Calculated properties

We ran DFT-PBEsol on SrZn3Al (space group I4mm) and found that its formation energy is -0.2 eV atom⁻¹. When LiZrSe2 (space group P-3m1) is calculated with DFT-HSE06, the formation energy is -1.5 eV atom⁻¹.